Computed values

Crystal & Space group & System & Functional & Density of states N(E) averaged over approximately EF ± 0.4 eV [states/eV per atom] \\
\hline
Al2 As1 P1 & R3̄m, #166 & neutral As vacancy defect (Vac_As), 32-atom supercell & rMS-RPBEl & 0.213 \\